We ran PBE+D3(BJ) on P substituting for S (next to 3 Ta) in TaWS2Se2 [P3m1] (25% P) and found that its mean density of states in a window of roughly ±0.4 eV centred on EF is 0.361 states/eV per atom.
When the (100) WTiO5 surface [Pmn2_1, #31] (5.7 Å thick film) is calculated with PBE, the computed Eg (direct) is 2.511 eV.
When GaAgOS [Pmm2, #25] is calculated with vdW-DF-cx, the bulk elastic modulus is 87 GPa.
When the (100) SnCdNa2Te4 surface [I-42m, #121] (12.3 Å thick film) is calculated with PBEsol, the computed Eg (direct) is 0.809 eV.
We ran PBE on a two-dimensional (2D) nanosheet of BiYTe3 [R3m, #160] (1-layer slab) (remark: doubtful) and found that its ionization potential is 6.00 eV.
We ran PBE+D3 on a (110) thin film of Ca (thickness of about 14 Å, with substitution of the outermost Ca by Mg) (remark: doubtful: the cell isn't fully relaxed) and found that its electron work function is 3.36 eV.
When the (11-20) surface of NiAs-type CrSb [P63/mmc] (5.9 Å film) is calculated with PBEsol, the mean density of states in a window of roughly ±0.2 eV centred on EF is 0.602 states/eV per atom, the spin polarisation near the Fermi level is 41.38 % and the maximum spin magnetic moment on a single atom is 3.281 μ_B.
We ran MACE-MPA-0 (machine-learned potential) on ordered Ta0.5Nb0.5N [P321, #150] and found that its mean atomic volume is 11.3 Å3/atom.
We ran PBE on the (010) beta-FeB surface [Pnma, #62] (4.4 Å thick film) and found that its mean density of states in a window of roughly ±0.2 eV centred on EF is 0.889 states/eV per atom, its spin polarisation near the Fermi level is -34.60 % and its maximum spin magnetic moment on a single atom is 1.610 μ_B.
When a N-for-O substitution (site 2 of 5) in ordered Mg0.4Zn0.6O [R3m, #160] (1 out of 15) is calculated with PBE, the substitutional energy is 4.84 eV.
When a neutral H interstitial in Pb3MgI8 [P2/m, #10] (cell size N_atoms = 24) is calculated with PBE+D3(BJ), the largest atomic shift in the host crystal is 0.154 Å.
When rock-salt TiN [Fm-3m] is calculated with r2SCAN, the mean density of states in a window of roughly ±0.4 eV centred on EF is 0.407 states/eV per atom.
We ran vdW-DF2 on a two-dimensional (2D) nanosheet of ordered In0.5GaAl0.5S3 [Cm, #8] (1-layer slab) (remark: doubtful) and found that its ionization potential is 6.28 eV.
We ran RPBE on ordered ZnSe0.5Te0.5 [P3m1, #156] and found that its conduction-band effective mass is 0.09 mₑ.
When the (110) NiCoMn2 surface [P4/mmm, #123] (8.1 Å thick film) is calculated with BLYP, the electron work function is 4.09 eV.
When a (0001) thin film of SnMg3 (thickness of about 13 Å, with substitution of the outermost Mg by In) is calculated with PW91, the electron work function is 3.95 eV.
When a N-for-O substitution in cubic ZrSrO3 (x_N = 8.33%) is calculated with PBE, the total spin magnetic moment of the cell is 1 μ_B and the maximum spin magnetic moment on a single atom is 0.464 μ_B.
We ran PBEsol on trigonal Bi2Mg3 and found that its mean atomic volume is 27.5 Å3/atom.
We ran WC on 3R-TaS2 (remark: doubtful: it includes the strain energy of another functional's geometry) and found that its formation energy per atom is -1.18 eV/atom. Measurements on TaS2 (phase not stated) find a formation enthalpy of -354 kJ/mol (298.15 K).
When a Ge-for-Ga substitution in GaAuLi2 [F-43m, #216] (1 out of 8) is calculated with r2SCAN, the mean density of states in a window of roughly ±0.4 eV centred on EF is 0.285 states/eV per atom.
When a B-for-C substitution in Nb2CAl [R-3m, #166] (1 out of 7) is calculated with PBE, the lattice parameter a is 3.136 Å, the lattice constant c is 21.12 Å, the average distance from the dopant site to its 6 nearest neighbors is 2.214 Å and the ΔV/V (per-atom volumes) is 0.496 %.
When rhombohedral Bi2Te3 [R-3m] is calculated with HSE06, the computed Eg (direct) is 0.785 eV. Experimentally, it has a smallest direct gap of 0.18 eV.
When the (010) SnMgO2 surface [P2_1/m, #11] (3.5 Å thick film) is calculated with AM05 (remark: doubtful: it includes the strain energy of another functional's geometry), the E_surf is 0.78 J/m2.
When the (10-10) TiK2F6 surface [P-3m1, #164] (19.8 Å thick film) is calculated with r2SCAN, the average nearest-neighbor distance is 2.067 Å, the height difference between the highest and lowest nuclei in the film is 17.92 Å and the shortest interatomic distance is 1.851 Å.
We ran PBE+U on Fe substituting for Si (site 2 of 2) in HfZrSi2O8 [I-4m2] (25% Fe) and found that its total spin magnetic moment of the cell is 4 μ_B and its maximum spin magnetic moment on a single atom is 3.632 μ_B.
When a neutral N vacancy (next to 3 Sc and 3 Y) in AlScYN3 [P3m1, #156] (24-atom supercell, referenced to the pure elements) is calculated with revPBE (remark: doubtful: it includes the strain energy of another functional's geometry), the defect formation enthalpy ΔHf is 3.56 eV.
We ran PBE+D3(BJ) on PtSnS4 [P2/m, #10] (remark: doubtful) and found that its static relative permittivity is 17.1.
When a (100) film of Pt2GeSi (about 7 Å thick ({110} on the underlying tetragonal axes), with Ti for the outermost Ge) is calculated with LDA, the mean density of states in a window of roughly ±0.2 eV centred on EF is 0.534 states/eV per atom.
We ran rVV10 on a two-dimensional (2D) nanosheet of ordered Mo0.5W0.5Te2 [C2/m, #12] (1-layer slab) and found that its formation energy per atom is 0.03 eV/atom.
We ran PBEsol on an In-for-Ga substitution in A15 GaNb3 (1 out of 8) and found that its lattice parameter a is 5.135 Å, its average distance from the dopant site to its 12 nearest neighbors is 2.934 Å and its ΔV/V (per-atom volumes) is 1.127 %.
When a neutral Sn vacancy (site 1 of 3) in ordered Si0.5Sn0.5 [P3m1, #156] (cell size N_atoms = 24) is calculated with PBEsol (remark: doubtful: the moment doesn't fit the electron count, so bands are partly filled on this k-mesh), the total spin magnetic moment of the cell is 0.520 μ_B and the maximum spin magnetic moment on a single atom is 0.111 μ_B.
We ran PBEsol on the (100) surface of Li2MgZrO4 [I-4m2] (6.3 Å film) and found that its ionization potential is 5.15 eV.